Computed values

According to r2SCAN, InHfTaO6 (indium hafnium tantalum oxide) in P-31c, No. 163 has an rms atomic displacement of indium per Cartesian direction at 298 K of 0.064 angstrom, an rms atomic displacement of hafnium per Cartesian direction at 298 K of 0.067 angstrom, an rms atomic displacement of tantalum per Cartesian direction at 298 K of 0.061 angstrom and an rms atomic displacement of oxygen per Cartesian direction at 298 K of 0.074 angstrom.

At the r2SCAN level, SrZn2As2 (strontium zinc arsenide) in P-3m1, No. 164 shows an rms atomic displacement of strontium per Cartesian direction at 298 K of 0.094 angstrom, an rms atomic displacement of zinc per Cartesian direction at 298 K of 0.106 angstrom and an rms atomic displacement of arsenic per Cartesian direction at 298 K of 0.086 angstrom.

At the r2SCAN level, Er3NiAl3Ge2 (erbium nickel aluminum germanide) in P-62m, No. 189 shows an rms atomic displacement of erbium per Cartesian direction at 298 K of 0.071 angstrom, an rms atomic displacement of nickel per Cartesian direction at 298 K of 0.083 angstrom, an rms atomic displacement of aluminum per Cartesian direction at 298 K of 0.080 angstrom and an rms atomic displacement of germanium per Cartesian direction at 298 K of 0.073 angstrom.

According to r2SCAN+rVV10, BaMnSe2 (barium manganese selenide) in P2_1/c, No. 14 has an rms atomic displacement of barium per Cartesian direction at 298 K of 0.116 angstrom, an rms atomic displacement of manganese per Cartesian direction at 298 K of 0.129 angstrom and an rms atomic displacement of selenium per Cartesian direction at 298 K of 0.123 angstrom.

At the r2SCAN+rVV10 level, the Ca-Au-Bi compound Ca2AuBi in Fm-3m, No. 225 shows an rms atomic displacement of calcium per Cartesian direction at 298 K of 0.117 angstrom, an rms atomic displacement of gold per Cartesian direction at 298 K of 0.198 angstrom and an rms atomic displacement of bismuth per Cartesian direction at 298 K of 0.110 angstrom.

According to r2SCAN, Sm3AgSiS7 in P6_3, No. 173 has an rms atomic displacement of silver per Cartesian direction at 298 K of 0.105 angstrom, an rms atomic displacement of samarium per Cartesian direction at 298 K of 0.086 angstrom, an rms atomic displacement of silicon per Cartesian direction at 298 K of 0.080 angstrom and an rms atomic displacement of sulfur per Cartesian direction at 298 K of 0.088 angstrom.

At the r2SCAN level, Eu2TiO5 in Pnma shows an rms atomic displacement of europium per Cartesian direction at 298 K of 0.067 angstrom, an rms atomic displacement of titanium per Cartesian direction at 298 K of 0.064 angstrom and an rms atomic displacement of oxygen per Cartesian direction at 298 K of 0.085 angstrom.

At the r2SCAN level, Sc11Ru4 in Fm-3m shows an rms atomic displacement of scandium per Cartesian direction at 298 K of 0.106 angstrom and an rms atomic displacement of ruthenium per Cartesian direction at 298 K of 0.103 angstrom.

According to r2SCAN, LaTiSbO6 in P312, No. 149 has an rms atomic displacement of lanthanum per Cartesian direction at 298 K of 0.087 angstrom, an rms atomic displacement of titanium per Cartesian direction at 298 K of 0.076 angstrom, an rms atomic displacement of antimony per Cartesian direction at 298 K of 0.067 angstrom and an rms atomic displacement of oxygen per Cartesian direction at 298 K of 0.089 angstrom.

According to r2SCAN+rVV10, AgAlGeSe4 in I-4 has an rms atomic displacement of silver per Cartesian direction at 298 K of 0.153 angstrom, an rms atomic displacement of aluminum per Cartesian direction at 298 K of 0.114 angstrom, an rms atomic displacement of germanium per Cartesian direction at 298 K of 0.102 angstrom and an rms atomic displacement of selenium per Cartesian direction at 298 K of 0.114 angstrom.

At the r2SCAN level, TaFeSi (tantalum iron silicide) in Pnma, No. 62 shows an rms atomic displacement of tantalum per Cartesian direction at 298 K of 0.057 angstrom, an rms atomic displacement of iron per Cartesian direction at 298 K of 0.065 angstrom and an rms atomic displacement of silicon per Cartesian direction at 298 K of 0.063 angstrom.

At the r2SCAN level, Ti6Al2C in Fm-3m shows an rms atomic displacement of titanium per Cartesian direction at 298 K of 0.083 angstrom, an rms atomic displacement of aluminum per Cartesian direction at 298 K of 0.081 angstrom and an rms atomic displacement of carbon per Cartesian direction at 298 K of 0.080 angstrom.

At the r2SCAN level, Nb4N5 (niobium nitride) in I4/m, No. 87 shows an rms atomic displacement of niobium per Cartesian direction at 298 K of 0.060 angstrom and an rms atomic displacement of nitrogen per Cartesian direction at 298 K of 0.062 angstrom.

At the r2SCAN+rVV10 level, cupric sulfate in P2_1/m, No. 11 shows an rms atomic displacement of copper per Cartesian direction at 298 K of 0.128 angstrom, an rms atomic displacement of sulfur per Cartesian direction at 298 K of 0.111 angstrom and an rms atomic displacement of oxygen per Cartesian direction at 298 K of 0.132 angstrom.

At the r2SCAN+rVV10 level, CsAuO (cesium gold oxide) in I4/mmm, No. 139 shows an rms atomic displacement of cesium per Cartesian direction at 298 K of 0.140 angstrom, an rms atomic displacement of gold per Cartesian direction at 298 K of 0.125 angstrom and an rms atomic displacement of oxygen per Cartesian direction at 298 K of 0.138 angstrom.

According to r2SCAN+rVV10, Ca4BiNTe in Cmcm, No. 63 has an rms atomic displacement of calcium per Cartesian direction at 298 K of 0.100 angstrom, an rms atomic displacement of bismuth per Cartesian direction at 298 K of 0.092 angstrom, an rms atomic displacement of nitrogen per Cartesian direction at 298 K of 0.087 angstrom and an rms atomic displacement of tellurium per Cartesian direction at 298 K of 0.097 angstrom.

According to r2SCAN+rVV10, KNiPS4 in P42/mnm has an rms atomic displacement of potassium per Cartesian direction at 298 K of 0.194 angstrom, an rms atomic displacement of nickel per Cartesian direction at 298 K of 0.146 angstrom, an rms atomic displacement of phosphorus per Cartesian direction at 298 K of 0.154 angstrom and an rms atomic displacement of sulfur per Cartesian direction at 298 K of 0.168 angstrom.

At the r2SCAN level, tungsten aluminium boride in Cmcm, No. 63 shows an rms atomic displacement of tungsten per Cartesian direction at 298 K of 0.045 angstrom, an rms atomic displacement of aluminum per Cartesian direction at 298 K of 0.064 angstrom and an rms atomic displacement of boron per Cartesian direction at 298 K of 0.063 angstrom.

At the r2SCAN+U level, Zn3CoAl8O16 (zinc cobalt aluminum oxide) in P-4m2, No. 115 shows an rms atomic displacement of zinc per Cartesian direction at 298 K of 0.064 angstrom, an rms atomic displacement of cobalt per Cartesian direction at 298 K of 0.062 angstrom, an rms atomic displacement of aluminum per Cartesian direction at 298 K of 0.057 angstrom and an rms atomic displacement of oxygen per Cartesian direction at 298 K of 0.062 angstrom.

At the r2SCAN level, Ca3Al2N4 in Pnna shows an rms atomic displacement of calcium per Cartesian direction at 298 K of 0.088 angstrom, an rms atomic displacement of aluminum per Cartesian direction at 298 K of 0.067 angstrom and an rms atomic displacement of nitrogen per Cartesian direction at 298 K of 0.082 angstrom.

At the r2SCAN level, MgIn2SnO6 in R3 shows an rms atomic displacement of magnesium per Cartesian direction at 298 K of 0.073 angstrom, an rms atomic displacement of indium per Cartesian direction at 298 K of 0.064 angstrom, an rms atomic displacement of tin per Cartesian direction at 298 K of 0.058 angstrom and an rms atomic displacement of oxygen per Cartesian direction at 298 K of 0.073 angstrom.

At the r2SCAN level, Sr7Os4O19 (strontium osmium oxide) in C2/m, No. 12 shows an rms atomic displacement of strontium per Cartesian direction at 298 K of 0.091 angstrom, an rms atomic displacement of osmium per Cartesian direction at 298 K of 0.061 angstrom and an rms atomic displacement of oxygen per Cartesian direction at 298 K of 0.102 angstrom.

At the r2SCAN level, AuSiP in R3m, No. 160 shows an rms atomic displacement of gold per Cartesian direction at 298 K of 0.132 angstrom, an rms atomic displacement of silicon per Cartesian direction at 298 K of 0.084 angstrom and an rms atomic displacement of phosphorus per Cartesian direction at 298 K of 0.081 angstrom.

At the r2SCAN level, BaMgB2O5 in P2_1/c, No. 14 shows an rms atomic displacement of barium per Cartesian direction at 298 K of 0.091 angstrom, an rms atomic displacement of magnesium per Cartesian direction at 298 K of 0.088 angstrom, an rms atomic displacement of boron per Cartesian direction at 298 K of 0.087 angstrom and an rms atomic displacement of oxygen per Cartesian direction at 298 K of 0.103 angstrom.

According to r2SCAN, MgAgP (magnesium silver phosphide) in F-43m, No. 216 has an rms atomic displacement of magnesium per Cartesian direction at 298 K of 0.105 angstrom, an rms atomic displacement of silver per Cartesian direction at 298 K of 0.131 angstrom and an rms atomic displacement of phosphorus per Cartesian direction at 298 K of 0.094 angstrom.

At the r2SCAN+rVV10 level, patronite vanadium tetrasulphide shows an rms atomic displacement of vanadium per Cartesian direction at 298 K of 0.112 angstrom and an rms atomic displacement of sulfur per Cartesian direction at 298 K of 0.131 angstrom.

At the r2SCAN level, CuMnSbS4 in Imma, No. 74 shows an rms atomic displacement of copper per Cartesian direction at 298 K of 0.116 angstrom, an rms atomic displacement of manganese per Cartesian direction at 298 K of 0.099 angstrom, an rms atomic displacement of antimony per Cartesian direction at 298 K of 0.094 angstrom and an rms atomic displacement of sulfur per Cartesian direction at 298 K of 0.098 angstrom.

According to r2SCAN, BaLa2Ta2N6 (barium lanthanum tantalum nitride) in I4/mmm, No. 139 has an rms atomic displacement of barium per Cartesian direction at 298 K of 0.076 angstrom, an rms atomic displacement of lanthanum per Cartesian direction at 298 K of 0.071 angstrom, an rms atomic displacement of tantalum per Cartesian direction at 298 K of 0.059 angstrom and an rms atomic displacement of nitrogen per Cartesian direction at 298 K of 0.107 angstrom.

At the r2SCAN+rVV10 level, gallium monosulfide in P-6m2, No. 187 shows an rms atomic displacement of gallium per Cartesian direction at 298 K of 0.104 angstrom and an rms atomic displacement of sulfur per Cartesian direction at 298 K of 0.102 angstrom.

According to r2SCAN, Ba2(BO3)Br in P-3m1 has an rms atomic displacement of barium per Cartesian direction at 298 K of 0.099 angstrom, an rms atomic displacement of boron per Cartesian direction at 298 K of 0.092 angstrom, an rms atomic displacement of oxygen per Cartesian direction at 298 K of 0.110 angstrom and an rms atomic displacement of bromine per Cartesian direction at 298 K of 0.128 angstrom.

According to r2SCAN+U, Mg3VO4 (magnesium vanadium oxide) in P2/c, No. 13 has an rms atomic displacement of magnesium per Cartesian direction at 298 K of 0.064 angstrom, an rms atomic displacement of vanadium per Cartesian direction at 298 K of 0.055 angstrom and an rms atomic displacement of oxygen per Cartesian direction at 298 K of 0.064 angstrom.

At the r2SCAN+U level, Ba3CoSb2O9 in P-3m1, No. 164 shows an rms atomic displacement of barium per Cartesian direction at 298 K of 0.072 angstrom, an rms atomic displacement of cobalt per Cartesian direction at 298 K of 0.069 angstrom, an rms atomic displacement of antimony per Cartesian direction at 298 K of 0.051 angstrom and an rms atomic displacement of oxygen per Cartesian direction at 298 K of 0.087 angstrom.